Computed values

| Crystal | Symmetry | System | Theory | Result |
|---|---|---|---|---|
| cobalt disilicide | Fm3̄m | cleavage along a (111) plane doped with Pd at Co sites, fluorite-type structure, 2.05 Pd per nm² or 1 per 4 primitive cells of the plane, neutral cell, cut between atomic planes 1.53 Å apart, with Si outermost on both sides, with Pd in the crystal before cleaving | r2SCAN | Pd Bader charge -1.57 e; minimum Pd-Si distance 2.436 Å; length increase ΔL perpendicular to the sheet 0.08 Å |
| molybdenum monocarbide | P6̄m2 | Pd incorporated on the Mo sublattice (Pd_Mo) | r2SCAN | Pd Bader charge 0.21 e; atomic magnetic moment of palladium 0 μ_B; V_rel 0.9 Å^3; minimum Pd-C distance 2.28 Å; minimum Pd-Mo distance 2.80 Å |